{"compound": "jadarite NaLiHSiB3O8", "method": "r2SCAN+rVV10", "E_f [eV/atom]": -2.5}
{"compound": "1T-ZrS2", "space_group": "P-3m1", "method": "r²SCAN", "mean atomic volume [Å3/atom]": 24}